DFT results

Formula  Space group  Case  Theory  Remark  Result
BaYAuTe2Se  Cmcm  -  r²SCAN+SOC  The undoped crystal's own electrons and holes change the coefficient by 10 μV/K or more up to 10¹⁸ per cm³ at 900 K, and the second set's often at heavier doping and lower temperature too. Those values hang on the gap, and on giving electrons and holes the same relaxation time. r2SCAN usually makes a gap too narrow. HSE06 gives these bands a gap of 1.18 eV  intrinsic S$_{aa}$(600 K) 115 μV K⁻¹; intrinsic S$_{aa}$(900 K) -17 μV K⁻¹; S$_b$ (undoped, 600 K) 271 μV K⁻¹; S$_b$ (undoped, 900 K) 208 μV K⁻¹; thermoelectric power of the undoped crystal parallel to the c axis at 600 K 97 μV K⁻¹; thermoelectric power of the undoped crystal parallel to the c axis at 900 K 105 μV K⁻¹
trigonal Ba$_2$SrO$_3$  #164  hole transport  HSE06+SOC  -  S (900 K, doping 1e+18 cm⁻³) 879 μV K⁻¹; S (900 K, doping 1e+19 cm⁻³) 681 μV K⁻¹; S (900 K, doping 1e+20 cm⁻³) 483 μV K⁻¹; S (900 K, doping 1e+21 cm⁻³) 288 μV K⁻¹
monoclinic CaMnF$_5$  #15  -  r²SCAN+U  -  net magnetization 0.00 μB per atom
rhombohedral La$_2$MgRuO$_6$  #148  at T = 300 K  r²SCAN  -  cubic anharmonic force as a percentage of the harmonic force at classical thermal displacements 14; 100 × τ$_{4ph}$⁻¹/τ$_{total}$⁻¹ for heat-carrying modes 18; tunnelling contribution as a percentage of thermal conductivity 15
tetragonal Hf$_2$Ni$_2$GaSb  #122  -  r²SCAN+SOC  The undoped crystal's own electrons and holes change the coefficient by 10 μV/K or more up to 10¹⁹ per cm³ at 600 K and up to 10²⁰ at 900 K, and the second set's often at heavier doping and lower temperature too. Those values, of which some even have their sign reversed, hang on the gap, and on giving electrons and holes the same relaxation time. HSE06 gives these bands a gap of 0.50 eV  n$_i$ at room temperature 1.4e+15 per cm³; n$_i$ at 600 K 9.2e+17 per cm³; n$_i$ at 900 K 1.1e+19 per cm³
orthorhombic ScGaS$_3$  #62  at T = 600 K  r²SCAN  -  frequency below which phonons contribute 50% of κ$_L$ in 100 nm grains 60 1/cm; frequency below which phonons contribute 90% of κ$_L$ in 100 nm grains 143 1/cm
monoclinic Na$_3$BS$_3$  #15  -  r²SCAN  -  minimum B–S interatomic distance 1.83 Å; minimum Na–S interatomic distance 2.77 Å
monoclinic SbTeI  #12  -  HSE06+SOC  -  thermoelectric power of the undoped crystal at 600 K -516 μV K⁻¹; thermoelectric power of the undoped crystal at 900 K -344 μV K⁻¹
NaY(PO4)F  C2/m  electrons  r²SCAN+SOC  -  S (300 K, doping 1e+18 cm⁻³) -409 μV K⁻¹; S (300 K, doping 1e+19 cm⁻³) -218 μV K⁻¹; S (300 K, doping 1e+20 cm⁻³) -74 μV K⁻¹
orthorhombic PbICl  #62  Pb 4f7/2 core electrons  HSE06  -  BE relative to the VBM 135.48 eV
rhombohedral ZnInGaO$_4$  #160  electron carriers  r²SCAN+SOC  -  S (600 K, doping 1e+18 cm⁻³) -395 μV K⁻¹; S (600 K, doping 1e+19 cm⁻³) -206 μV K⁻¹; S (600 K, doping 1e+20 cm⁻³) -67 μV K⁻¹
triclinic Bi$_2$MgF$_{12}$  #2  hole transport  r²SCAN+SOC  The holes are so heavy that they may hop rather than move in bands, which the calculation assumes  S (300 K, doping 1e+18 cm⁻³) 769 μV K⁻¹; S (300 K, doping 1e+19 cm⁻³) 570 μV K⁻¹; S (300 K, doping 1e+20 cm⁻³) 373 μV K⁻¹; S (300 K, doping 1e+21 cm⁻³) 182 μV K⁻¹